{"compound": "RuBiSe", "space_group": "P21/c", "method": "r2SCAN", "transverse speed of sound in a polycrystal [km/s]": 2.707, "elastic Debye temperature [K]": 322.6}
{"compound": "BaSrTiNbO₆", "space_group": "F4̄3m, no. 216", "system": "on the lattice of BaSrZrNbO6", "method": "r2SCAN", "density of states within about 0.2 eV of the Fermi level [states/eV per atom]": 0.250}
{"compound": "Si₂GeSn", "space_group": "Fmm2, no. 42", "system": "+1.5% uniaxial strain along [001]", "method": "HSE06", "volume [Å³ per atom]": 26}
{"compound": "PdPt₃Zn₄", "space_group": "P4/mmm, no. 123", "system": "on the lattice of PdAu3Zn4", "method": "WC", "density of states within about 0.2 eV of the Fermi level [states/eV per atom]": 0.429}
{"compound": "Ba₂ZrFeO₆", "space_group": "Fm3̄m, no. 225", "method": "r2SCAN+rVV10", "density of states within about 0.2 eV of the Fermi level [states/eV per atom]": 0.157, "spin polarisation near the Fermi level [%]": 100, "largest spin moment on one atom [μB]": 3.527}
{"compound": "CaMgIn₂", "space_group": "Fm3̄m, no. 225", "method": "r2SCAN", "lattice constant a [Å]": 7.393, "density [g/cm³]": 4.833, "mean distance to the nearest neighbour [Å]": 3.201}
{"compound": "GaAl₂Sb₃", "space_group": "C222₁, no. 20", "method": "r2SCAN", "theoretical smallest direct gap [eV]": 1.224}
{"compound": "La₂S₂Te", "space_group": "Immm, no. 71", "method": "LC-ωPBE", "theoretical band gap [eV]": 7.4}